{"formula": "Li2HgSnS2Te2", "sg": "Fmm2", "xc": "hybrid DFT (HSE06)", "threshold energy for strong absorption (10 per micrometer) [eV]": 2.660, "589 nm reflectivity [%]": 24.06, "real refractive index (589 nm)": 2.908, "imaginary refractive index (589 nm)": 0.213, "real refractive index (193 nm)": 2.192, "imaginary refractive index (193 nm)": 1.522}